Calculated properties

DD-RSH-CAM predicts that H incorporated on the N sublattice in ordered Sc₀.₁₂₅Al₀.₈₇₅N (space group #8) (ordered alloy, site 4b, coordination 3 Al + 1 Sc, mean host bond length 1.91 Å) has a most positive stable charge state of 2 e and a minimum stable charge q_min of -2 e.

PBE0-D3(BJ)//ωB97X-D3(BJ) predicts that the gas-phase dissociative ionization e⁻ + SiH3(NHtBu) → SiH3 + NHtBu⁺ (rearranged) + 2 e⁻ (remark: not checked against measurements) has a thermodynamic threshold energy at 0 K of 8.85 eV.

RPBE//r2SCAN+rVV10 gives the removal of one surface atom as H2O(g) on amorphous HfO₂ with a starting OH coverage of 6.7 nm⁻² and an adsorbed HF loading of 5.0 nm⁻² (surface area of 1.20 nm² per cell) (remark: not checked against measurements; a rebuilt layer, which a real surface needn't reach; an upper bound; one patch of a glass that a learned potential made) a lowest removal energy found among the sites, with any ligands supplied by the surface of 0.15 eV.

transition-state theory on r2SCAN+rVV10 predicts that the reaction MoOF4 → MoOF3* + F* at a full inhibitor layer of aniline (bound by aniline + OH* → C6H6N* + H2O; 4.5 per nm²) on amorphous Al2O3 with 7.2 OH per nm² (1.11 nm² cell, gas at 10 Pa) (remark: not checked against measurements; from a constrained structure, not a true saddle; one patch of a glass that a learned potential made; the slab has a lower form; the top may be a constrained point on the way into the layer; with estimated vibrations) has a base-10 logarithm of the Arrhenius A factor for reaction from the adsorbed precursor state in s⁻¹ at 400 °C of 11.5 and a lg(k/s⁻¹) for the reaction starting from the adsorbed state, 400 °C of 3.7.